Calculated properties

| crystal | system | theory | remark | metal–dielectric conduction band offset (CBO) relative to E_F [eV] |
|---|---|---|---|---|
| Ru(0001)/a-SiO2/Ru(0001) MIM stack with an additional O areal density of 1.1 nm⁻² | interface 1 | HSE06 | one small model of the interface; run without spin; this method failed its lab check | 3.34 |
| a stack of amorphous Ta2O5 between TiN(001) electrodes with 5.2 more O per nm² | interface 2 | PBEsol | one small model of the interface; the same calculation in HSE06 failed its lab check | 1.45 |